MnBeO2 (space group I-42d), fixed BeMgO2 cell by DFT-r2SCAN -> magnetic moment 1.25 μB per atom
Ti4Mn3Pd (space group P4/mmm), -1.6% uniaxial strain along [110] by DFT-PBEsol -> V/N 13.2 Å³ per atom
Pb2Sn6O (space group P-3m1) by DFT-PBEsol -> calculated E_g 0.00 eV
In4Al3NAs6 (space group R3m) by PET-OMat-S (machine-learned potential) -> incompressibility 60 GPa
GaFe5 (space group C2/m), non-spin-polarized by DFT-PBEsol -> density of states N(E) averaged over approximately E_F ± 0.2 eV 1.523 states/eV per atom, relative energy vs. the run started from ferromagnetic order 160.2 meV per Fe atom
Mn2BaGe2 (space group I4/mmm), biaxially strained by -1% in the (001) plane by DFT-PBEsol -> strain perpendicular to the (001) plane 1.460 %
Al6Co5 (space group Immm) by TM -> density of states N(E) averaged over approximately E_F ± 0.4 eV 0.431 states/eV per atom
Hf3PdCu2Zn3 (space group P-62m) by WC -> density of states N(E) averaged over approximately E_F ± 0.2 eV 0.692 states/eV per atom
C16H24F4CuN2 (space group C2) by rVV10 (remark: without LO-TO splitting) -> ω_max(Γ) 3112 cm⁻¹
TiZrCa2O6 (space group P4/mmm) by AM05+U (remark: doubtful) -> electron effective mass m* 0.72 m₀
HgMg5SSe5 (space group R3) by DFT-r2SCAN -> V/N 26.1 Å³ per atom
SiGe (space group I-4) by GFN1-xTB (tight binding) -> incompressibility 78 GPa
L12 Co3Ta (space group Pm-3m) by DFT-r2SCAN -> incompressibility 269 GPa
Sc3Ag2Hg (space group P4/mmm) by vdW-DF-cx -> density of states N(E) averaged over approximately E_F ± 0.2 eV 0.866 states/eV per atom
SnNiPd (space group P-62m) by MACE-MPA-0 (machine-learned potential) (remark: without LO-TO splitting) -> ω_max(Γ) 210 cm⁻¹
VHf2 (space group C2/m) by DFT-HSE06 -> E_f 0.11 eV/atom